According to DFT-PBEsol, Sr2CaSe3 in P-3m1 has a hole mass (harmonic mean over directions) of 0.390 m_e, a shear modulus (Hill average) of 30.55 GPa, a Young's modulus (Hill average) of 75.43 GPa, an elastic constant C11 of 85.34 GPa and an elastic constant C12 of 24.49 GPa.
According to r²SCAN+rVV10, WC-type molybdenum monocarbide (-1% biaxial strain in the (0001) plane) has a volume of 10 Å³ per atom.
According to SevenNet-0 (machine-learned potential), NiAl2 in Fm-3m, cubic has a volume of 15 Å³ per atom.
At the rVV10 level, HgSbO2I in P2_1/m, monoclinic shows a formation energy of -1.0 eV per atom.
At the DFT (LDA) level, CaO3 in Aea2 (+1% biaxial strain in the (001) plane) shows a volume of 12 Å³ per atom.
At the DFT (r2SCAN) level, La2NiC2 in I4/mmm, tetragonal shows a density of states within about 0.2 eV of the Fermi level of 1.033 states/eV per atom.
At the hybrid DFT (HSE06) level, BaCaPd in P2_1/m, monoclinic shows a lowest optical phonon at the zone centre (negative if imaginary) of 57.18 cm⁻¹.
According to B3LYP, CuInSiTe4 in I-4 has a theoretical smallest direct gap of 2.002 eV.
According to hybrid DFT (HSE06), 15R-carborundum in R3m, rhombohedral (-0.8% uniaxial strain along [11-20]) has a theoretical smallest direct gap of 4.243 eV, an energy relative to the unstrained cell of 1.038 meV/atom and a uniaxial stress, positive in tension of -4.063 GPa. When unstrained SiC (3C, F-43m) is measured, the smallest direct gap is 6.0 eV (298 K).
At the DD-RSH-CAM+SOC level, Ba2GaNbO6 in I4/mmm (on the lattice of Sr2GaNbO6) shows a theoretical band gap of 6.2 eV.
At the hybrid DFT (HSE06) level, SnPbSi in P3m1, trigonal shows a formation energy of 0.3 eV per atom.
At the optB88-vdW level, SrCaY4Ag4Au2 in Imm2 shows a formation energy of -0.6 eV per atom.